DFT results

formula  system  method  remark  d(Hf–O) of the reacting pair at the TS [Å]  d(Hf–Cl) of the reacting pair at the TS [Å]  d(Cl–Ru) of the reacting pair at the TS [Å]
clean Ru(0001)  reaction [C2H5O]* + HfCl4 → Cl* + [C2H5O]HfCl3* at a full inhibitor layer of ethanol (bound by EtOH → C2H5O* + ½ H2; 5.7 per nm²), less one molecule per cell,, A = 1.57 nm² per cell  r2SCAN+rVV10  an unconfirmed saddle  2.00  3.77  2.33